Calculated properties

Q: What does one-shot HSE06 on r2SCAN+rVV10 orbitals and geometries give for a Pca2_1 HfO<sub>2</sub> (011) slab in vacuum (4 cation layers) (polarization along c, 1 F⁻ adsorbed on the positive surface and 1 O replaced by F on the negative surface per 37 Å² cell) (remark: not checked against measurements)?
A: The E<sub>surf</sub> (mean of both faces, relative to the crystal and free HF and H2O at 0 K) is 0.8 J/m^2, the energy with respect to the bulk monoclinic (P21/c) phase and isolated HF and H<sub>2</sub>O molecules at 0 K is 544.5 meV per cation, the energy of the parent bulk crystal relative to the bulk monoclinic (P21/c) phase is 71.9 meV per cation, the per-pair energy of placing charges on the bare film's surfaces by reaction with HF and elimination of H<sub>2</sub>O (negative means energetically favourable) is -4.186 eV and the shift in bulk-based ionization potential from the bare-slab value (averaged over both surfaces) is 1.06 eV.